Simulation summary

| crystal | symmetry | system | functional | result |
|---|---|---|---|---|
| Cu | Fm-3m, #225 | nickel atoms randomly occupying copper lattice sites, 25.0 per 100 lattice sites | r2SCAN on PBEsol geometries | approximate percentage of the projected density of states at EF on Cu atoms 39 %; approximate percentage of the projected density of states at EF on Ni atoms 61 % |
| Ru | P63/mmc, #194 | manganese atoms randomly occupying ruthenium lattice sites, 12.0 per 100 lattice sites, begun with parallel moments | PBEsol | approximate percentage of the projected density of states at EF on Ru atoms 81 %; approximate percentage of the projected density of states at EF on Mn atoms 19 % |
| Mo | Im-3m | randomly placed Ge atoms on Mo sites, 3.0 per 100 lattice sites | r2SCAN on PBEsol geometries | approximate percentage of the projected density of states at EF on Mo atoms 99 %; approximate percentage of the projected density of states at EF on Ge atoms 1 % |